When Si: silicon with 1 B and 1 Si added, structure 2ba24a is calculated with PBEsol, the energy referenced to the starting point is -0.11 eV.